* Ge(100)-(2×1)-H with singly H-terminated dimer atoms, reaction Ge-H* + WF6 → Ge-WF5* + HF (ligand exchange on a hydrogen-ended surface), 1.28 nm² cell: r2SCAN+rVV10 zero-point correction to the activation barrier (from the adsorbed state) -0.04 eV, zero-point correction to the transition-state energy (relative to the separated reactants) -0.05 eV, zero-point correction to the adsorption energy before reaction 0.00 eV, zero-point correction to the reaction energy (from the separated reactants to the separated products) 0.00 eV
* O-doped asymmetric (8 -9 1 5)/(4 -3 -1 -15) grain boundary (86°) in hcp Ru, lowest arrangement found, 1.93 solute atoms per nm²: RPBE (remark: not checked against measurements; the solute changed the boundary's structure) segregation energy from its most stable site in bulk Ru (negative if bound) (mean per solute atom) -2.60 eV